DFT results

[r²SCAN] plattnerite (lead(IV) oxide), Se dopant on an O site, 1 in 16: substitution energy = 2.77 eV
[GGA-PBEsol] CoMgK2H6 [#164], (11-20) surface plane, 5.7 Å film: surface energy = 0.29 J/m²
[r²SCAN] Zn2MgSe2Te [#156], neutral vacancy on the Te sublattice (next to 4 Zn), 48-atom cell, from the pure elements: formation energy = 3.17 eV
[HSE] LuNaSe2 [#166], (11-20) surface plane, 10.0 Å film: calculated smallest direct gap = 2.614 eV